Computed values

DD-r2SCAN predicts that P on S's site in zinc-blende ZnS (F-43m) (net spin 0 μB at charge +1 and 1 μB at charge 0) (remark: a lower electronic state was found; one vibration describes it poorly; such values missed their lab check) has a Huang–Rhys factor in charge state +1, starting from the geometry of charge state 0 of 24, an effective mode energy in charge state +1, one-dimensional +1/0 configuration coordinate of 31 meV, a Huang–Rhys factor in charge state 0, starting from the geometry of charge state +1 of 110 and an effective mode energy in charge state 0, one-dimensional +1/0 configuration coordinate of 26 meV.
HISS predicts that the vacancy–phosphorus complex ($\mathrm{v_{Si}}$–$\mathrm{P_{Si}}$) in low quartz (O$_2$Si) (μ$_{tot}$(q = +1) = 2 μB, μ$_{tot}$(q = 0) = 1 μB) (remark: one vibration describes it poorly; such values missed their lab check) has a Huang–Rhys factor in charge state +1, starting from the geometry of charge state 0 of 43, an effective mode energy in charge state +1, one-dimensional +1/0 configuration coordinate of 54 meV, a Huang–Rhys factor in charge state 0, starting from the geometry of charge state +1 of 70, an effective mode energy in charge state 0, one-dimensional +1/0 configuration coordinate of 65 meV and a FWHM at 0 K of the luminescence from electron capture by a centre of charge +1 of 0.52 eV.
HSE06 predicts that the hydrogen–titanium complex ($\mathrm{H_{i}}$–$\mathrm{Ti_{Si}}$) in β-N$_4$Si$_3$ (P6$_3$/m) (overall spin moment 1 μB when the defect charge is 0, 0 μB when it is -1, metastable arrangement when it is 0) (remark: a lower electronic state was found; one vibration describes it poorly; such values missed their lab check) has a Huang–Rhys factor in charge state 0, starting from the geometry of charge state -1 of 12, an effective mode energy in charge state 0, one-dimensional 0/-1 configuration coordinate of 148 meV, a Huang–Rhys factor in charge state -1, starting from the geometry of charge state 0 of 51 and an effective mode energy in charge state -1, one-dimensional 0/-1 configuration coordinate of 76 meV.
HISS predicts that a substitutional chlorine impurity at the oxygen site ($\mathrm{Cl_{O}}$) in monoclinic O$_2$Zr (O site with 3 Zr ligands, mean bond length 2.09 Å, net spin moment 0 μB when the charge is +3 and 1 μB when it is +2, metastable geometry at charge +2) (remark: it has rearranged away from the named sites; the same atoms are lower as another defect; one charge is never the lowest (negative U); one vibration describes it poorly; from an extrapolated curve; such values missed their lab check) has a Huang–Rhys factor in charge state +3, starting from the geometry of charge state +2 of 65.
DD-r2SCAN predicts that a substitutional phosphorus impurity at the oxygen site ($\mathrm{P_{O}}$) in wurtzite OZn (μ$_{tot}$(q = +7) = 0 μB, μ$_{tot}$(q = +6) = 1 μB) (remark: it has rearranged away from the named sites; the same atoms are lower as another defect; an unsure charge correction; one vibration describes it poorly; from an extrapolated curve; such values missed their lab check) has a Huang–Rhys factor in charge state +6, starting from the geometry of charge state +7 of 46.
HISS predicts that the hydrogen–oxygen complex ($\mathrm{H_{i}}$–$\mathrm{O_{C}}$) in 4H-CSi (C k-site, spin moment 1 μB at q = 0, 0 μB at q = -1, not the ground-state structure at q = 0 but a metastable one) (remark: one vibration describes it poorly; such values missed their lab check) has a Huang–Rhys factor in charge state 0, starting from the geometry of charge state -1 of 33, an effective mode energy in charge state 0, one-dimensional 0/-1 configuration coordinate of 52 meV, an effective mode energy in charge state -1, one-dimensional 0/-1 configuration coordinate of 54 meV and an emission FWHM at 0 K for hole capture in charge state -1 of 0.44 eV.
HISS gives a missing oxygen atom ($\mathrm{v_{O}}$) in alpha-quartz GeO$_2$ (P3$_1$21) (μ$_{tot}$(q = +2) = 0 μB, μ$_{tot}$(q = +1) = 1 μB) (remark: one charge is never the lowest (negative U); one vibration describes it poorly; an unsure charge correction; from an extrapolated curve; such values missed their lab check) a Huang–Rhys factor in charge state +1, starting from the geometry of charge state +2 of 210.
r2SCAN predicts that a substitutional cobalt impurity at the yttrium site ($\mathrm{Co_{Y}}$) in bixbyite O$_3$Y$_2$ (Y site with 6 O ligands, mean bond length 2.28 Å, net spin moment 3 μB when the charge is -1 and 2 μB when it is -2, metastable geometry at charge -1) (remark: one vibration describes it poorly; such values missed their lab check) has a Huang–Rhys factor in charge state -1, starting from the geometry of charge state -2 of 52, an effective mode energy in charge state -1, one-dimensional -1/-2 configuration coordinate of 22 meV and an effective mode energy in charge state -2, one-dimensional -1/-2 configuration coordinate of 20 meV.
HISS gives Ga on In's site next to a vacancy of In in bixbyite In2O3 (Ia-3) (on the In site with 6 O neighbours at a mean 2.19 Å and the In site with 6 O neighbours at a mean 2.19 Å, net spin 0 μB at charge -1 and 1 μB at charge -2, in a metastable form at charge -1) (remark: a lower electronic state was found; one charge is never the lowest (negative U); one vibration describes it poorly; from an extrapolated curve; such values missed their lab check) a Huang–Rhys factor in charge state -2, starting from the geometry of charge state -1 of 140.
HISS predicts that the hydrogen–zinc complex ($\mathrm{H_{i}}$–$\mathrm{Zn_{Al}}$) in α-Al$_2$O$_3$ (μ$_{tot}$(q = +2) = 2 μB, μ$_{tot}$(q = +1) = 1 μB) (remark: it has rearranged away from the named sites; one vibration describes it poorly; from an extrapolated curve; such values missed their lab check) has a Huang–Rhys factor in charge state +2, starting from the geometry of charge state +1 of 64.
HISS predicts that the fluorine–scandium complex ($\mathrm{F_{i}}$–$\mathrm{Sc_{Ga}}$) in hexagonal GaN (μ$_{tot}$(q = +1) = 0 μB, μ$_{tot}$(q = 0) = 1 μB) (remark: the same atoms are lower as another defect; a lower electronic state was found; one charge is never the lowest (negative U); one vibration describes it poorly; such values missed their lab check) has a Huang–Rhys factor in charge state +1, starting from the geometry of charge state 0 of 73, an effective mode energy in charge state +1, one-dimensional +1/0 configuration coordinate of 27 meV and an effective mode energy in charge state 0, one-dimensional +1/0 configuration coordinate of 36 meV.
HSE06 predicts that S on O's site in rutile SnO2 (P42/mnm) (net spin 0 μB at charge +6 and 1 μB at charge +5, in a metastable form at charge +5) (remark: it has rearranged away from the named sites; one charge is never the lowest (negative U); the same atoms are lower as another defect; an unsure charge correction; one vibration describes it poorly; such values missed their lab check) has a Huang–Rhys factor in charge state +6, starting from the geometry of charge state +5 of 47, an effective mode energy in charge state +6, one-dimensional +6/+5 configuration coordinate of 58 meV and an effective mode energy in charge state +5, one-dimensional +6/+5 configuration coordinate of 24 meV.
HISS predicts that the vacancy–lithium complex ($\mathrm{v_{O}}$–$\mathrm{Li_{Ga}}$) in beta-Ga$_2$O$_3$ (C2/m) (mean bond lengths 1.91 Å to the 3 Ga neighbours of the O site and 2.00 Å to the 6 O neighbours of the Ga site, net magnetization 1 μB at charge -1 and 0 μB at charge -2, metastable configuration of charge -2) (remark: one charge is never the lowest (negative U); one vibration describes it poorly; such values missed their lab check) has a Huang–Rhys factor in charge state -1, starting from the geometry of charge state -2 of 73, an effective mode energy in charge state -1, one-dimensional -1/-2 configuration coordinate of 27 meV, a Huang–Rhys factor in charge state -2, starting from the geometry of charge state -1 of 54 and an effective mode energy in charge state -2, one-dimensional -1/-2 configuration coordinate of 24 meV.